Formula; Space group; Method; Result
montroydite (HgO); No. 62; DFT-HSE06; calculated smallest direct gap 2.86 eV
SrLuCuTe3; No. 63; DFT-HSE06; calculated smallest direct gap 1.52 eV
Cu2ZrTeI4; I4; DFT-PBEsol; calculated smallest direct gap 0.71 eV
TlTaCl6; No. 15; DFT-HSE06; "calculated smallest direct gap 3.81 eV; calculated E_gap with SO coupling 3.73 eV"
Bi2Ge2S5; No. 164; DFT-HSE06; "calculated smallest direct gap 1.00 eV; calculated E_gap with SO coupling 0.61 eV"
Li2BiO2(OH); Pm; DFT-HSE06; calculated smallest direct gap 2.23 eV
Cd2SCl2; No. 119; DFT-HSE06; calculated smallest direct gap 3.27 eV
Na3AuPo2; R-3c; DFT-HSE06; calculated smallest direct gap 2.20 eV